monoclinic TaW6 in C2/m; MACE-MPA-0 (machine-learned potential) (remark: without LO-TO splitting); highest Γ-point phonon frequency: 204 1/cm
tetragonal MgLuCu2 in P4/mmm; hybrid DFT (HSE06) (remark: without LO-TO splitting); highest Γ-point phonon frequency: 239 1/cm
tetragonal LaTiAl2O6 in P4/mmm; SevenNet-0 (machine-learned potential) (remark: without LO-TO splitting); highest Γ-point phonon frequency: 952 1/cm
TaCu3 in P-6m2; hybrid DFT (HSE06) (remark: without LO-TO splitting); highest Γ-point phonon frequency: 223 1/cm
tetragonal CsRbIrCl4Br2 in I-4m2; DFT-PBEsol (remark: without LO-TO splitting); highest Γ-point phonon frequency: 325 1/cm
hexagonal Zr6NiGe2 in P-62m; SevenNet-l3i5 (machine-learned potential) (remark: without LO-TO splitting); highest Γ-point phonon frequency: 220 1/cm
tetragonal Pb2ScO3F in P4/nmm; SevenNet-l3i5 (machine-learned potential) (remark: without LO-TO splitting); highest Γ-point phonon frequency: 526 1/cm
tetragonal Fe2Ir4GaAl in P4/mmm; r²SCAN+rVV10 (remark: without LO-TO splitting); highest Γ-point phonon frequency: 354 1/cm
tetragonal Li2RaPbSe4 in I-42m; DFT-PBEsol (remark: without LO-TO splitting); highest Γ-point phonon frequency: 300 1/cm
hexagonal MgTiTe2 in P6_3/mmc; PET-OMat-S (machine-learned potential) (remark: without LO-TO splitting); highest Γ-point phonon frequency: 241 1/cm
rhombohedral V2Ta3W2C7 in R3m; SevenNet-l3i5 (machine-learned potential) (remark: without LO-TO splitting); highest Γ-point phonon frequency: 676 1/cm
Pt5PbGe in P4/mmm; hybrid DFT (HSE06) (remark: without LO-TO splitting); highest Γ-point phonon frequency: 249 1/cm